Computed values

Ca$_2$Al$_3$Ge (Cm) was studied in r2SCAN meta-GGA, where its density equals 2.94 g/cm³, its energy above competing phases equals 80 meV/atom, its cohesive energy equals 3.53 eV/atom and its states at Fermi level equals 0.39 per eV per atom. Within r2SCAN meta-GGA, Tm3MgIr4 (R-3m) is found to have a density of 15.07 g/cm³, an energy above competing phases of 36 meV/atom and a states at Fermi level of 0.35 per eV per atom. Cd$_2$Sn$_2$SbP$_3$ (C2) was studied in r2SCAN meta-GGA, where its density equals 5.09 g/cm³, its energy above competing phases equals 27 meV/atom and its cohesive energy equals 2.79 eV/atom. Within r2SCAN meta-GGA, YFe3 (R-3m) is found to have a density of 6.75 g/cm³, an energy above competing phases of 29 meV/atom, a cohesive energy of 4.52 eV/atom and a states at Fermi level of 0.59 per eV per atom.